[r2SCAN+rVV10] amorphous SiO2 surface with an F coverage of 4.1 nm⁻², etch step (*O)SiF3 + Cl2(g) → *OCl + SiClF3(g) (Cl2 breaking the last Si-O back bond; once the site has reacted with 1 HF), initial first coordination shell of one Si: F at 1.56, 1.56, 1.57 Å and O at 1.60 Å, in-plane cell area 1.45 nm² (remark: one patch of a glass that a learned potential made; one site of one small amorphous model; the surface is metastable, as it has a lower form): new O–Cl bond length in the product = 1.69 Å